Computed values

r2SCAN gives Hf<sub>3</sub>LiAl<sub>2</sub> [P4/mmm] a wavenumber of the lowest-lying optical phonon at the Brillouin zone centre (negative if imaginary) of 52.01 cm⁻¹.
rVV10 predicts that HfTa<sub>2</sub>Pt<sub>2</sub>S<sub>10</sub> [C2/m] ((100) in-plane biaxial strain of +0.75%) has a wavenumber of the lowest-lying optical phonon at the Brillouin zone centre (negative if imaginary) of 43.65 cm⁻¹.